DFT results

compound & space group & case & method & remark & result \\
\hline
amorphous SiO2 with 4.1 OH per nm² & - & etch step (*O)SiF3 + HCl(g) + NH3(g) → *OH + NH3(g) + SiClF3(g) (HCl breaking the last Si-O back bond, with NH3 as the proton's relay; once the site has reacted with 2 HF), at the Si that starts bonded to F at 1.56, F at 1.57, F at 1.57 and O at 1.60 Å, whose 1.60 Å bond breaks, 1.45 nm² cell & rev-vdW-DF2//r²SCAN+rVV10 & not checked against measurements; one patch of a glass that a learned potential made; one site of one small amorphous model; the product is barely a minimum; the surface is metastable, as it has a lower form & relative energy of the adsorbed product state (separated reactants = 0) -0.47 eV; desorption energy E_des of both gas-phase products 0.72 eV \\
one C atom replacing Si in the vicinity of the SiO2/4H-SiC(11-20) interface & - & layer: amorphous SiO2, distance from interface 2: 2.0 Å, bonded atoms: 1 C + 3 O & HISS & one site in one model; the same calculation in HSE06 missed its lab check & thermodynamic transition level ε(+1/0) relative to the 4H-SiC valence band maximum 1.54 eV \\
asymmetric 69° grain boundary (-3 -7 5)/(3 -1 11) in L10 TiAl & - & - & r²SCAN + Landauer transport & this method missed its lab check on pure metals' clean boundaries; without spin, though a magnetic state lies lower; its magnetic state is unsure & specific resistance 1.86 fΩ m²; average probability that an electron coming from the (-3 -7 5) grain is reflected 62.4 %; average probability that an electron coming from the (3 -1 11) grain is reflected 57.4 %; specific Landauer conductance (per unit area) 0.3218 ×10¹⁵ S/m² \\
HfO2 & Pca21 & interstitial H next to interstitial O, charge -1, at a 3-fold site of O, C1 symmetry, local vibrational mode: the highest of 3, mainly a stretch of O-H & PBEsol at r²SCAN's lattice & rough, as the stretch pulls hard on its neighbours & harmonic wavenumber 2948 cm^-1 \\